Computed values

Crystal  Case  Theory  Remark  q_stable at EF = EV(monolayer WSe2) [e]  Stable defect charge at EC − EF = 0 in 1L WSe2 [e]
missing Se atom near the interface between an amorphous Al2O3 overlayer and monolayer WSe2  1.6 Å into the monolayer WSe2 from interface 1, at a site bonded to 3 W  TASK  one site in one model; shallow levels aren't counted; includes a wider rearrangement of the stack  0.00  -1